Computed values

| Crystal | Space group | Case | Method | Remark | Result |
|---|---|---|---|---|---|
| Ta₂TiC₃ | Immm, no. 71 | (130)-oriented surface | r2SCAN meta-GGA | - | surface energy σ 1.79 J/m2 |
| C14 Al₂Hf | - | (0001)-oriented surface | r2SCAN meta-GGA | - | surface energy σ 1.70 J/m2 |
| GaYCaGeO₆ | P2₁, no. 4 | interstitial H (Hᵢ) | the study of a defect in HSE06 (on r2SCAN+rVV10's structures) | - | E_A − E_VBM of the defect (HSE06) 5.09 eV; deepest defect transition level measured from the nearer of the VBM and CBM (HSE06) 0.13 eV; interstitial H donor level below the CBM (HSE06) 0.13 eV |
| La23TcO24(O2)12 | Pm | (10-1) surface | r2SCAN meta-GGA | perhaps lowered by a distortion | surface energy σ 0.52 J/m2 |